V_O–N complex near the a-HfO$_2$/a-In$_2$O$_3$ interface, 5.4 Å into the a-HfO$_2$ from interface 1; hybrid DFT (HSE06) (remark: one site in one model; includes a wider rearrangement of the stack; this method missed its lab check); transition level above valence band of amorphous In2O3 (+3/+1): 1.54 eV; transition level above valence band of amorphous In2O3 (+1/-1): 1.88 eV